## Co(0001) (clean surface), HfI4 adsorbed, 0.84 nm² surface unit cell
r2SCAN+rVV10 results
shortest distance from the molecule's Hf to the surface's Co: 2.30 Å
shortest distance from the molecule's I to the surface's Co: 2.67 Å
elongation of the molecule's most stretched Hf-I bond on adsorption: 14 %
net Bader charge of the adsorbed molecule: -0.22 e